Within HSE06-D3(BJ)//r2SCAN+rVV10, an inhibitor layer of bis(dimethylamino)dimethylsilane (bound by SiMe2(NMe2)2 + H* → SiC4H12N* + C2H7N) on amorphous MoO₃ with an OH density of 4.1 nm⁻², as a model of native Mo oxide (surface cell area 1.46 nm²) (remark: r2SCAN+rVV10 missed its lab check on layers' densities and losses; one patch of a glass that a learned potential made; this layer may not form) is found to have a saturation uptake per unit area, until sites run out or further molecules gain over 0.7 eV less than the first of 2.0 molecules per nm².
Within RPBE//r2SCAN+rVV10, an inhibitor layer of phenol (bound by phenol → C6H5O* + ½ H2) on clean TiN (100) facet (surface cell area 1.78 nm²) (remark: r2SCAN+rVV10 missed its lab check on layers' densities and losses; its electronic state is in doubt) is found to have a saturation uptake per unit area, until sites run out or further molecules gain over 1.3 eV less than the first of 5.0 molecules per nm².
Within rev-vdW-DF2//r2SCAN+rVV10, an inhibitor layer of (dimethylamino)trimethylsilane (bound by SiMe3(NMe2) → SiC4H12N* + CH3*) on clean amorphous Al₂O₃ (surface cell area 1.11 nm²) (remark: r2SCAN+rVV10 missed its lab check on layers' densities and losses; one more molecule would fit; one patch of a glass that a learned potential made) is found to have a saturation uptake per unit area, until sites run out or further molecules gain over 0.6 eV less than the first of 0.9 molecules per nm².
Within r2SCAN+rVV10, an inhibitor layer of bis(dimethylamino)dimethylsilane (bound by SiMe2(NMe2)2 → SiC4H12N* + C2H6N*) on bare cubic TaN(100), distorted (1.54 nm² cell) (remark: this method missed its lab check on layers' densities and losses; its electronic state is in doubt) is found to have a saturation uptake per unit area, until sites run out or further molecules gain over 0.7 eV less than the first of 1.3 molecules per nm².
Within optB88-vdW//r2SCAN+rVV10, an inhibitor layer of (dimethylamino)trimethylsilane (bound by SiMe3(NMe2) → SiC5H14N* + ½ H2) on Ru(10-10) (clean surface) (surface cell area 0.92 nm²) (remark: r2SCAN+rVV10 missed its lab check on layers' densities and losses; its electronic state is in doubt) is found to have a saturation uptake per unit area, until sites run out or further molecules gain over 1.3 eV less than the first of 2.2 molecules per nm².
Within HSE06-D3(BJ)//r2SCAN+rVV10, an inhibitor layer of (dimethylamino)trimethylsilane (bound by SiMe3(NMe2) + H* → SiC3H9* + C2H7N) on Si0.5Ge0.5(100), with OH on each dimer's Si and H on its Ge, on alternate sides of the row (1.22 nm² cell) (remark: r2SCAN+rVV10 missed its lab check on layers' densities and losses) is found to have a saturation uptake per unit area, until sites run out or further molecules gain over 0.5 eV less than the first of 3.3 molecules per nm².
Within r2SCAN+rVV10, an inhibitor layer of aniline (bound by aniline → C6H6N* + ½ H2) on Rh(111) (clean surface) (surface cell area 0.99 nm²) (remark: this method missed its lab check on layers' densities and losses) is found to have a saturation uptake per unit area, until sites run out or further molecules gain over 2.0 eV less than the first of 3.0 molecules per nm².